Calculated properties

Calculations on RhNi4 (space group I4/mmm) with r²SCAN yield a length of lattice vector a of 2.548 Å, a unit cell dimension c of 17.47 Å, a mass per unit volume of 9.888 g/cm³, an average nearest-neighbor distance ⟨d_NN⟩ of 2.477 Å and a separation of the closest pair of atoms of 2.451 Å.

Calculations on Pd_{Ir} (site 1 of 3) in Ru₅Ir₃AgCu (space group P3m1) (16.7% Pd doping) with PBEsol yield a length of lattice vector a of 2.696 Å, a unit cell dimension c of 21.91 Å, a ⟨d_NN⟩ (dopant site, 12-fold coordination) of 2.711 Å and a ΔV_atom/V_atom of 0.174 %.

Calculations on Ti3InAl2 (space group P4/mmm) with r²SCAN yield a length of lattice vector a of 2.883 Å, a unit cell dimension c of 12.28 Å, a mass per unit volume of 5.084 g/cm³, an average nearest-neighbor distance ⟨d_NN⟩ of 2.819 Å and a separation of the closest pair of atoms of 2.801 Å.

Calculations on Zn substituting for Ge in V6SnGe (space group Pm-3) (1 in 4) with r²SCAN yield a length of lattice vector a of 4.842 Å, a ⟨d_NN⟩ (dopant site, 12-fold coordination) of 2.721 Å and a ΔV_atom/V_atom of 0.227 %.

With r²SCAN, we obtain for Zn_{Mg} (site 5 of 5) in Mg₁₅Y (space group P6̄m2) (1 out of 30) a length of lattice vector a of 6.469 Å, a unit cell dimension c of 10.21 Å, a ⟨d_NN⟩ (dopant site, 12-fold coordination) of 3.156 Å and a ΔV_atom/V_atom of -1.444 %.

Calculations on BaCoGa6 (space group P4/mmm) with r²SCAN yield a length of lattice vector a of 4.306 Å.

Calculations on Cl substituting for F in Ag2H2OFI (space group P21) (1 in 4) with r²SCAN yield a length of lattice vector a of 4.995 Å, a b of 7.887 Å, a unit cell dimension c of 6.262 Å, a ⟨d_NN⟩ (dopant site, 2-fold coordination) of 2.053 Å and a ΔV_atom/V_atom of 7.843 %.

Calculations on W_{Mo} in lacunar spinel Mo₄AlS₈ (space group F4̄3m) (1 out of 8) with PBEsol yield a length of lattice vector a of 9.663 Å, a ⟨d_NN⟩ (dopant site, 9-fold coordination) of 2.567 Å and a ΔV_atom/V_atom of 0.037 %.

With r²SCAN, we obtain for C_{As} in Al₄N₂PAs (space group P3m1) (1 out of 4) a length of lattice vector a of 3.448 Å, a unit cell dimension c of 11.38 Å, a ⟨d_NN⟩ (dopant site, 4-fold coordination) of 1.931 Å and a ΔV_atom/V_atom of -5.373 %.

With r²SCAN, we obtain for Ru_{Hf} (6-fold site) in Hf₃Ge₂ (space group P4/mbm) (1 out of 18) a length of lattice vector a of 7.111 Å, a unit cell dimension c of 3.653 Å, a ⟨d_NN⟩ (dopant site, 6-fold coordination) of 2.691 Å and a ΔV_atom/V_atom of -1.501 %.

With r²SCAN, we obtain for Se_{O} in SrBi₂O₆ (space group P3̄1m) (1 out of 18) a length of lattice vector a of 5.625 Å, a unit cell dimension c of 5.508 Å, a ⟨d_NN⟩ (dopant site, 2-fold coordination) of 2.634 Å and a ΔV_atom/V_atom of 4.521 %.

Calculations on MoAs2 (space group Cmc21) with r²SCAN yield a length of lattice vector a of 3.274 Å, a b of 11.76 Å, a unit cell dimension c of 5.321 Å, a mass per unit volume of 7.966 g/cm³, an average nearest-neighbor distance ⟨d_NN⟩ of 2.464 Å and a separation of the closest pair of atoms of 2.402 Å.